First-principles data

| Formula | Case | Theory | Remark | Result |
|---|---|---|---|---|
| SF₆/hydroxylated m-HfO₂(1̄11), OH density 2.3 nm⁻² terminal and 2.3 nm⁻² bridging | intact molecule, surface coverage 0.76 nm^-2 | rev-vdW-DF2//r²SCAN+rVV10 | not checked against measurements | E_slab+ads − E_slab − E_ads,free -0.29 eV |
| (1,3-cyclohexadiene)(methylcyclopentadienyl)iridium adsorbed on hydroxylated α-Al2O3(0001), with 15.3 bridging OH per nm² | intact molecule, surface coverage 0.73 nm^-2 | HSE06-D3//r²SCAN+rVV10 | not checked against measurements | E_slab+ads − E_slab − E_ads,free -1.02 eV |
| MoCl5 adsorbed on Si0.5Ge0.5(100)-(2×1), with one H on each dimer atom | coverage 0.82 per nm², intact | HSE06-D3//r²SCAN+rVV10 | not checked against measurements; one random arrangement of the alloy; a bond of the surface opens | E_slab+ads − E_slab − E_ads,free -1.24 eV |
| SiClI₃* on mixed Ru/Si-terminated RuSi(110) (CsCl structure) | - | RPBE//rev-vdW-DF2 | the same calculation in rev-vdW-DF2 missed its lab check; some starts fell apart, so it may be short-lived | chemisorption or physisorption energy (negative if bound) 0.19 eV; reaction energy of formation from gaseous HCl, SiH₄, HI and H₂ -2.21 eV |